First-principles data

amorphous Ta2O5 with 4.7 OH per nm², reaction O-H* + MoO2Cl2 → O-MoOCl2(OH)* at a full inhibitor layer of ethanol (bound by EtOH + OH* → C2H5O* + H2O; 4.7 per nm²), less one molecule per cell,, 1.27 nm² cell, gas at 10 Pa; transition-state theory on HSE06-D3(BJ)//r²SCAN+rVV10 (remark: not checked against measurements; one patch of a glass that a learned potential made; the slab has a lower form; with estimated vibrations); log10 of the rate constant of the reaction from the adsorbed state in s⁻¹ (400 °C): 9.4
freestanding (010)-oriented monoclinic ZrO<sub>2</sub> (P21/c) thin film with a thickness of 6 cation layers, with 1 × (O added as a peroxide) on each face per 27 Å² cell; r²SCAN+rVV10 (remark: not checked against measurements); mean bond length of O bound to 2 cations (at the surface): 1.98 Å; mean Bader charge of O bound to 2 cations (at the surface): -1.22 e; mean bond length of O bound to 4 cations (at the surface): 2.22 Å; mean Bader charge of O bound to 4 cations (at the surface): -1.36 e; mean bond length of peroxide O bound to 2 cations (at the surface): 2.18 Å; mean Bader charge of peroxide O bound to 2 cations (at the surface): -0.66 e